According to harmonic transition-state theory on optB88-vdW//rev-vdW-DF2, the reaction Ti(NH3)Br4* → Ti(HBr)(NH2)Br3* on N/Ti-terminated TiN(100) (remark: the same calculation in rev-vdW-DF2 missed its lab check on barriers; further bonds break past the saddle) has a log10 of the forward rate constant in s⁻¹ (200 °C) of -2.1, a log10 of the forward rate constant in s⁻¹ (300 °C) of 0.3 and a log10 of the forward rate constant in s⁻¹ (400 °C) of 2.0.
At the harmonic transition-state theory on RPBE//rev-vdW-DF2 level, the reaction CH3C(N)NC(CH)O* → CH3C(N)N* + CHCO* on Cu(111) shows a log10 of the forward rate constant in s⁻¹ (200 °C) of 3.7, a log10 of the forward rate constant in s⁻¹ (300 °C) of 5.5, a log10 of the forward rate constant in s⁻¹ (400 °C) of 6.8 and a log10 of the backward rate constant in s⁻¹ (300 °C, per site at unit coverages) of 8.8.
At the harmonic transition-state theory on RPBE//rev-vdW-DF2 level, MoO2Br2* + AlH3* → AlH3Br* + MoO2Br* on Mo(110) (remark: the path may rise further; only an estimate, as no saddle converged) shows a log10 of the forward rate constant in s⁻¹ (200 °C, per site at unit coverages) of 3.2, a log10 of the forward rate constant in s⁻¹ (300 °C, per site at unit coverages) of 4.7 and a log10 of the forward rate constant in s⁻¹ (400 °C, per site at unit coverages) of 5.8.
According to harmonic transition-state theory on optB88-vdW//rev-vdW-DF2, CH3NH* → CH3N* + H* on Al/Sc-terminated Al3Sc(111) (remark: the same calculation in rev-vdW-DF2 missed its lab check on barriers) has a log10 of the forward rate constant in s⁻¹ (200 °C) of 5.8, a log10 of the forward rate constant in s⁻¹ (300 °C) of 7.1, a log10 of the forward rate constant in s⁻¹ (400 °C) of 8.0 and a log10 of the backward rate constant in s⁻¹ (300 °C, per site at unit coverages) of -0.4.
According to harmonic transition-state theory on r2SCAN+rVV10//rev-vdW-DF2, the reaction Rh(Me-amd)* → Rh* + Me-amd* on Rh(111) (Me-amd: N,N'-dimethylacetamidinate) (remark: the same calculation in rev-vdW-DF2 missed its lab check on barriers; the saddle has no imaginary mode on a rigid slab; the slab's lower magnetic state isn't used) has a log10 of the forward rate constant in s⁻¹ (200 °C) of 11.4, a log10 of the forward rate constant in s⁻¹ (300 °C) of 11.7, a log10 of the forward rate constant in s⁻¹ (400 °C) of 11.9 and a log10 of the backward rate constant in s⁻¹ (300 °C, per site at unit coverages) of 11.7.
At the harmonic transition-state theory on RPBE//rev-vdW-DF2 level, the cyclo[CH(SiH)CHCHCHCH](a) → Cp(a) + SiH(a) step on a NiSi2(111) slab with Si termination shows a log10 of the forward rate constant in s⁻¹ (200 °C) of 10.5, a log10 of the forward rate constant in s⁻¹ (300 °C) of 11.1, a log10 of the forward rate constant in s⁻¹ (400 °C) of 11.6 and a log10 of the backward rate constant in s⁻¹ (300 °C, per site at unit coverages) of 10.1.
At the harmonic transition-state theory on rev-vdW-DF2 level, the reaction Al(C2H5)F2* → AlF2* + C2H5* on Al-terminated RuAl(100) (remark: this method missed its lab check on barriers) shows a log10 of the forward rate constant in s⁻¹ (200 °C) of -0.8, a log10 of the forward rate constant in s⁻¹ (300 °C) of 1.6, a log10 of the forward rate constant in s⁻¹ (400 °C) of 3.3, a log10 of the backward rate constant in s⁻¹ (300 °C, per site at unit coverages) of 7.2 and a log10 of the reaction probability per collision from the gas (300 °C) of 0.0.
At the harmonic transition-state theory on RPBE//rev-vdW-DF2 level, the reaction SiH3Cl* → SiH2Cl* + H* on Si-terminated C49-TiSi2(021) (axes a < c < b) (remark: the saddle has no imaginary mode on a rigid slab; the reactant is unbound in this method, so this means little) shows a log10 of the forward rate constant in s⁻¹ (200 °C) of 10.4, a log10 of the forward rate constant in s⁻¹ (300 °C) of 10.7 and a log10 of the forward rate constant in s⁻¹ (400 °C) of 11.0.
At the harmonic transition-state theory on optB88-vdW//rev-vdW-DF2 level, the reaction of adsorbed Mo(OH)Cl4 with adsorbed H to form adsorbed MoCl4 and adsorbed H2O on the Si-terminated (110) facet of Mo3Si (remark: the same calculation in rev-vdW-DF2 missed its lab check on barriers; only an estimate, as no saddle converged; further bonds break past the saddle) shows a log10 of the forward rate constant in s⁻¹ (200 °C, per site at unit coverages) of 1.5, a log10 of the forward rate constant in s⁻¹ (300 °C, per site at unit coverages) of 3.7, a log10 of the forward rate constant in s⁻¹ (400 °C, per site at unit coverages) of 5.2 and a log10 of the backward rate constant in s⁻¹ (300 °C, per site at unit coverages) of 4.2.
According to harmonic transition-state theory on r2SCAN+rVV10//rev-vdW-DF2, the surface reaction TiF4* → TiF3* + F* on the Al-terminated γ-TiAl(110) surface (remark: the same calculation in rev-vdW-DF2 missed its lab check on barriers; the slab's lower magnetic state isn't used) has a log10 of the forward rate constant in s⁻¹ (200 °C) of 0.4, a log10 of the forward rate constant in s⁻¹ (300 °C) of 2.7, a log10 of the forward rate constant in s⁻¹ (400 °C) of 4.3 and a log10 of the reaction probability per collision from the gas (300 °C) of 0.0.
According to harmonic transition-state theory on RPBE//rev-vdW-DF2, BC* → B* + C* on TaSi2(10-12) (Si-terminated) has a log10 of the forward rate constant in s⁻¹ (200 °C) of -3.3, a log10 of the forward rate constant in s⁻¹ (300 °C) of -0.5 and a log10 of the forward rate constant in s⁻¹ (400 °C) of 1.5.
According to harmonic transition-state theory on RPBE//rev-vdW-DF2, the reaction NH3* → NH2* + H* on Ru(0001) precovered with 2.5 acac per nm² (1.59 nm² cell, acac: acetylacetonate) (remark: the barrier may be too high, as the path starts above the reactants' lowest state) has a log10 of the forward rate constant in s⁻¹ (200 °C) of -5.5, a log10 of the forward rate constant in s⁻¹ (300 °C) of -2.1, a log10 of the forward rate constant in s⁻¹ (400 °C) of 0.3, a log10 of the backward rate constant in s⁻¹ (300 °C, per site at unit coverages) of -2.2 and a log10 of the reaction probability per collision from the gas (300 °C, if the layer doesn't block it) of -13.0.
According to harmonic transition-state theory on r2SCAN+rVV10//rev-vdW-DF2, scission of surface-bound CH3OH into surface-bound CH3 and OH on the Ni/Si termination of NiSi(111) (remark: the same calculation in rev-vdW-DF2 missed its lab check on barriers) has a log10 of the forward rate constant in s⁻¹ (200 °C) of 6.0, a log10 of the forward rate constant in s⁻¹ (300 °C) of 7.5, a log10 of the forward rate constant in s⁻¹ (400 °C) of 8.5, a log10 of the backward rate constant in s⁻¹ (300 °C, per site at unit coverages) of -14.8 and a log10 of the reaction probability per collision from the gas (300 °C) of -0.5.
At the harmonic transition-state theory on optB88-vdW//rev-vdW-DF2 level, the reaction Ta(C2H4)(CH3)3Cl* → Ta(CH3)3Cl* + C2H4* on Al-terminated Al3Ta(110) (remark: the same calculation in rev-vdW-DF2 missed its lab check on barriers; a lower path, on which other bonds change too, may exist) shows a log10 of the forward rate constant in s⁻¹ (200 °C) of -0.2, a log10 of the forward rate constant in s⁻¹ (300 °C) of 2.5, a log10 of the forward rate constant in s⁻¹ (400 °C) of 4.4 and a log10 of the backward rate constant in s⁻¹ (300 °C, per site at unit coverages) of -4.1.
At the harmonic transition-state theory on RPBE//rev-vdW-DF2 level, the surface reaction NH3(ads) + F(ads) → NH2(ads) + HF(ads) on Co(0001) shows a log10 of the forward rate constant in s⁻¹ (200 °C, per site at unit coverages) of 4.5, a log10 of the forward rate constant in s⁻¹ (300 °C, per site at unit coverages) of 5.8, a log10 of the forward rate constant in s⁻¹ (400 °C, per site at unit coverages) of 6.8 and a log10 of the backward rate constant in s⁻¹ (300 °C, per site at unit coverages) of 9.5.
According to harmonic transition-state theory on rev-vdW-DF2, CH3CH(CH3)NH* → CH3CH(CH3)N* + H* on Al/Ni-terminated NiAl(110) (remark: this method missed its lab check on barriers) has a log10 of the forward rate constant in s⁻¹ (200 °C) of 5.6, a log10 of the forward rate constant in s⁻¹ (300 °C) of 6.9, a log10 of the forward rate constant in s⁻¹ (400 °C) of 7.9 and a log10 of the backward rate constant in s⁻¹ (300 °C, per site at unit coverages) of 3.9.